First-principles data

With DFT (LDA), we obtain for a Ge substitutional on As (next to 3 Al and 1 In) in In4Al3As7 in #44 (1/14 substitution) (remark: doubtful: it includes the strain energy of another functional's geometry) an energy of substitution of 1.54 eV.